LiBiF4 (space group I41/a), (101) surface, 9.6 Å film by DFT (PBEsol) → ionization energy 6.90 eV